With r2SCAN meta-GGA, we obtain for MgAg2In [Fm-3m] an E_form of -0.2 eV/atom.